Computed values

compound, symmetry, system, theory, remark, result
antiparallel GaSe-type InS/SnSe2 heterobilayer (InS on top) in AbC/BaaB stacking, -, "site letters run upward, cations lowercase and anions uppercase, layers constrained to equal in-plane lattice constants", rev-vdW-DF2, not checked against measurements, VB edge position relative to E_vac on the upper side -6.250 eV; conduction band edge E_c relative to the vacuum level on the upper side -5.565 eV
alpha-SnO, "P4/nmm, No. 129", "interstitial hydrogen atom, charge +1, C1 but nearly Cs symmetry, local vibrational mode: the 2nd highest of 3, a bend or wag of H across its bond to O", DFT-r2SCAN, the structure may be metastable in r2SCAN, deuterium isotopic shift Δν in the harmonic approximation (D substituted for the defect H) -295.8 cm⁻¹; harmonic isotopic frequency ratio ω_H/ω_D (D substituted for the H atom of the defect) 1.400